Simulation summary

We ran DFT (r2SCAN) on HoB$_{12}$ (110) [Fm-3m] (a different cut) and found that its surface energy is 3.01 J/m2.

When PdZnAs (100) [F-43m] is calculated with DFT (r2SCAN), the surface energy is 0.71 J/m2.

We ran DFT (r2SCAN) on the (105) surface of Mo5Ru3Al2 [P4/mmm] and found that its surface energy is 2.69 J/m2.

We ran DFT (r2SCAN) on Mg$_{2}$CoGaGe$_{2}$ (110) [P-4m2] (non-spin-polarized) and found that its surface energy is 0.79 J/m2.

When SbAs$_{3}$O$_{6}$ (001) [Pc] is calculated with DFT (r2SCAN), the surface energy is 0.06 J/m2.

We ran DFT (r2SCAN) on HfVMo (031) [Imma] and found that its surface energy is 2.82 J/m2.

When Bi$_{2}$CdSe$_{4}$ (100) [Fd-3m] is calculated with DFT (r2SCAN), the surface energy is 0.26 J/m2.

We ran r2SCAN+rVV10 on ZnBeSe$_{2}$ (11-20) [R3m] and found that its surface energy is 0.54 J/m2.

When CaAgI$_{3}$ (100) [C2/c] is calculated with DFT (r2SCAN), the surface energy is 0.02 J/m2.

We ran DFT (r2SCAN) on CdSe (110) [P4$_{2}$/mnm] (remark: perhaps lowered by a distortion) and found that its surface energy is 0.32 J/m2.

We ran r2SCAN+rVV10 on AgHgInS$_{3}$ (100) [C222$_{1}$] and found that its surface energy is 0.29 J/m2.

We ran r2SCAN+rVV10 on the (001) surface of Zn4In2Te5 [I41/amd] and found that its surface energy is 0.29 J/m2.

We ran DFT (r2SCAN) on MgTe$_{2}$ (201) [Pnnm] and found that its surface energy is 0.36 J/m2.

We ran DFT (r2SCAN) on MgMnB$_{24}$C$_{4}$ (001) [Imm2] (remark: may be polar) and found that its surface energy is 2.53 J/m2.

When chalcopyrite BeGeAs$_{2}$ (112) is calculated with r2SCAN+rVV10 (remark: may be polar), the surface energy is 1.21 J/m2.

We ran DFT (r2SCAN) on MgCo$_{2}$S$_{4}$ (100) [Fd-3m] (non-spin-polarized) (remark: may be polar) and found that its surface energy is 0.94 J/m2.